{"formula": "amorphous SiO₂ carrying 2.1 O-bound trimethylsilyl groups and 2.1 OH on each square nanometer", "case": "etch step (*O)3Si(OH) + HF(g) + H2O(g) → (*O)2SiF(OH) + *OH + H2O(g) (HF breaking the Si-O back bond, with H2O as the proton's relay), at the Si that starts bonded to O at 1.60, O at 1.61, O at 1.62 and O at 1.65 Å, whose 1.61 Å bond breaks, 1.45 nm² cell", "xc": "r²SCAN+rVV10", "remark": "one patch of a glass that a learned potential made; one site of one small amorphous model", "ZPE(TS) − ZPE(adsorbed reactant) [eV]": -0.02, "zero-point energy correction to the TS energy with respect to the isolated reactants [eV]": 0.18, "ΔZPE for co-adsorption of both molecules prior to reaction [eV]": 0.20, "zero-point correction ΔE_ZPE to the energy of reaction from isolated reactants to isolated products [eV]": 0.12}
{"formula": "H_i near the a-La₂O₃/a-SiO₂ interface", "case": "5.5 Å into the amorphous La2O3 from interface 1, bonded to 1 La + 1 O at charge +2, bonded to 4 La at charge -1", "xc": "TASK", "remark": "one site in one model; a metastable level in HSE06; the glass itself may hold the carrier; includes a wider rearrangement of the stack; the H stays a proton, with its electrons on the stack's own atoms; not converged with the cell's size; its depth differs with its charge; the same calculation in HSE06 missed its lab check", "(+1/0) charge transition level above the VBM of amorphous La₂O₃ [eV]": 3.93}
{"formula": "β-Ga₂O₃(010), hydroxylated, terminal OH 5.8 nm⁻², bridging OH 5.8 nm⁻²", "case": "reaction O-H* + GaMe2(OiPr) → O-GaMe(OiPr)* + CH4 (first ligand exchange), 1.37 nm² cell", "xc": "r²SCAN+rVV10", "remark": "this method missed its lab check on barriers; a higher saddle may lie on the way; other bonds change too", "forward reaction barrier from the adsorbed state [eV]": 1.29, "TS energy vs. separated reactants [eV]": -0.74, "reverse activation barrier measured from the adsorbed final state [eV]": 1.89, "energetic span δE, max(Ej − Ei) with state j after state i, desorption included [eV]": 1.29}
{"formula": "amorphous In-Ga-Zn oxide (In:Ga:Zn = 1:4:1)", "case": "O atom (bonded to 1 In, 2 Ga and 1 Zn; 3.23 Å from the defect) at interstitial H (charge -1; as a hydroxyl; nearest metals Ga at 2.4 Å, In at 2.7 Å, Ga at 3.0 Å, Ga at 3.3 Å and Ga at 3.4 Å)", "xc": "r2SCAN meta-GGA", "remark": "such values missed their lab check; a learned potential made the glass; metals trap two of the electrons, and in HSE06 such forms are almost never as stable as charge +1; includes a lasting rearrangement of the glass", "¹⁷O C_Q [MHz]": -1.46, "EFG asymmetry parameter η": 0.54}
{"formula": "antimony telluride", "case": "Te PKA, tetradymite structure, bonded to 6 Sb, 140-atom cell at 0 K, at r2SCAN+rVV10's lattice, kicked about 3° off the line of one of its bonds, towards that neighbour, 3° from pointing at a bonded neighbour, 132° from the c axis, on a line that passes 0.2 Å from the Sb atom 3.2 Å ahead, one trajectory after a recoil of 9.09 eV", "xc": "r²SCAN molecular dynamics", "distance of the primary knock-on atom (PKA) from its initial position at 79.18 fs [Å]": 1.09, "distance of the primary knock-on atom (PKA) from its initial position at 118.41 fs [Å]": 0.65, "distance of the primary knock-on atom (PKA) from its initial position at 176.56 fs [Å]": 0.17, "distance of the primary knock-on atom (PKA) from its initial position at 266.56 fs [Å]": 0.48, "distance of the primary knock-on atom (PKA) from its initial position at 394.06 fs [Å]": 0.32, "distance of the primary knock-on atom (PKA) from its initial position at 589.06 fs [Å]": 0.43}
{"formula": "aqueous cleavage of the Ga-O bond of Ga(OH)2(H2O)-OIn(OH)2(H2O) (a cluster model of an oxide of In, Ga, Zn or Sn, such as IGZO or ITO) by F⁻", "case": "3 further explicit waters, etchant at 1 mol/L, a path on which the metal first binds the new group", "xc": "ωB97M-V/C-PCM//B3LYP-D4", "remark": "this method missed its lab check; includes the metal's uptake of water; the metal may hold too few waters; forms with a further bridge, which can be much lower, were left out", "Gibbs free energy of the reactant complex relative to the separated reactants at 25 °C [kJ mol⁻¹]": -59.7, "Gibbs free energy change at 25 °C from the separated reactants to transition state 1 (Ga-F bond-forming step) [kJ mol⁻¹]": -35.6, "G_rel of the intermediate after coordination of a new non-water ligand to the metal and before bond cleavage (25 °C, reference: separated reactants) [kJ mol⁻¹]": -63.4}
{"formula": "the reaction SiH3CH3* → SiH2CH3* + H* on Si-terminated NiSi2(111) precovered with 5.2 CH2CHCH2 per nm²", "case": "1.15 nm² cell", "xc": "r²SCAN+rVV10//rev-vdW-DF2", "remark": "the same calculation in rev-vdW-DF2 missed its lab check on clean surfaces' barriers; the surface itself rearranges; the layer has a lower arrangement that the search missed; the search may have missed a lower arrangement of the layer", "activation energy (Ea) relative to the adsorbed reactant state [eV]": 1.15, "ETS − E(separately adsorbed products) [eV]": 1.88}
{"formula": "pyridine adsorbed on Ge(111), with one Cl on each top Ge atom", "case": "coverage 0.80 per nm², intact", "xc": "HSE06-D3//r²SCAN+rVV10", "remark": "not checked against measurements", "Ead (negative values indicate attraction to the surface) [eV]": -0.34}
{"formula": "bare monoclinic HfO2(001)", "case": "surface O atom (bonded to 2 Hf, and to Si of the adsorbate; level with the adsorbate-free surface's top heavy atom) beside intact adsorbed SiF4, coverage 0.95 per nm²", "xc": "r²SCAN+rVV10", "remark": "the surface is metastable, as it has a lower form; at best metastable, as a reacted form is lower; a bond of the surface opens", "shortest O–Hf bond [Å]": 2.14, "length of the longest oxygen–hafnium bond [Å]": 2.26, "bond length between surface O and adsorbate Si [Å]": 1.64}
{"formula": "α-AlF₃(112̄0) surface", "case": "ligand transfer F* + Hhfac → hfac* + HF, which hands hfac to a top Al atom (originally bonded to 5 F), 1.39 nm² cell", "xc": "transition-state theory on RPBE//r²SCAN+rVV10", "remark": "r2SCAN+rVV10 missed its lab check on barriers", "log10 of the rate constant (s⁻¹) from the adsorbed state at 150 °C": -1.0, "log10 of the rate constant (s⁻¹) from the adsorbed state at 250 °C": 1.9, "log10 of the rate constant (s⁻¹) from the adsorbed state at 350 °C": 3.8}
{"formula": "adsorbate-free AlSb(110)", "case": "reaction Al(CH3)3(g) → Al(CH3)2* + CH3* (dissociative adsorption; Al(CH3)2 goes to the Sb atom and CH3 to the Al atom) at two bonded surface atoms (bare Al and bare Sb), 1.61 nm² cell", "xc": "ωB97M-V//r²SCAN+rVV10", "remark": "not checked against measurements", "pre-reaction adsorption energy, negative when bound [eV]": -1.24, "reaction energy with the separated reactants as the zero of energy, to the product [eV]": -1.53}
{"formula": "clean Cu(111)", "case": "Br atom (in BrH2Si; bonded to Si, and to Cu of the surface) of reacted SiH2Br2 (split into BrH2Si (on Cu) and Br (on Cu)), coverage 1.14 per nm²", "xc": "RPBE ΔSCF on r²SCAN+rVV10 geometries", "remark": "not checked against measurements; other products may be lower", "ΔBE(Br 3d5/2) vs. Br bonded to Si in SiH₂Br₂(g) (adsorbate-free surface work function Φ added) [eV]": -2.64}
{"formula": "periclase (magnesium oxide)", "case": "B–Sc defect pair (BMg–ScMg), charge -1, spin 1/2, about Cs symmetry, nucleus: Sc with 6 O at 2.05 to 2.41 Å and 1 B at 2.38 Å, part of the defect, 2.38 Å from the atom with the most spin", "xc": "DD-PBE0 on HSE06 geometries", "net spin within the atom's Voronoi cell [electrons]": 0.117}
{"formula": "one carbon atom introduced into the amorphous Ru₃₇Ta₃₇N₂₆ structure", "case": "in one cell, at the most stable site, with nearby atoms Ru 2.08, Ta 2.08, Ru 2.10, Ru 2.11, Ta 2.24, Ta 2.28 Å away, without zero-point energy", "xc": "r2SCAN meta-GGA", "remark": "not checked against measurements; a cell of the glass isn't fully settled; a learned potential made the glass", "lowest-energy-site solution energy per atom vs. diamond [eV]": -0.52}
{"formula": "β-Si₃N₄(0001) (OH: 6.0/nm², NH: 6.0/nm²)", "case": "reaction O-H* + InMe3 → O-InMe2* + CH4 (first ligand exchange), 1.50 nm² cell", "xc": "HSE06-D3(BJ)//r²SCAN+rVV10", "remark": "one edge is a state of the slab's back", "calculated HOMO–LUMO gap of the thin slab before reaction (including surface states) [eV]": 5.02, "position of the slab's highest filled level on the vacuum scale prior to the reaction step [eV]": -7.26, "lowest unoccupied orbital energy of the unreacted slab on the vacuum scale [eV]": -2.24, "calculated thin-slab Eg at the TS including surface states [eV]": 5.01, "calculated thin-slab band gap including surface states after the reaction and removal of any gaseous product [eV]": 4.86, "vacuum-referenced highest occupied level of the reacted slab once any volatile product has desorbed [eV]": -6.38}
{"formula": "monoclinic zirconia", "sg": "No. 14", "case": "Ta–vacancy defect pair (TaZr–VZr), charge -3", "xc": "r2SCAN meta-GGA", "remark": "such values missed their lab check, which had only other elements", "initial-state Zr 3d core-level shift ΔEB with respect to the perfect crystal for the atom at 3.3 Å from the defect centre [eV]": -0.51, "initial-state Zr 3d core-level shift ΔEB with respect to the perfect crystal for the atom at 3.6 Å from the defect centre [eV]": -0.81, "initial-state Zr 3d core-level shift ΔEB with respect to the perfect crystal for the atom at 4.3 Å from the defect centre [eV]": -0.75, "initial-state Zr 3d core-level shift ΔEB with respect to the perfect crystal for the atom at 4.5 Å from the defect centre [eV]": -0.55, "initial-state Zr 3d core-level shift ΔEB with respect to the perfect crystal for the atom at 5.0 Å from the defect centre [eV]": -0.60}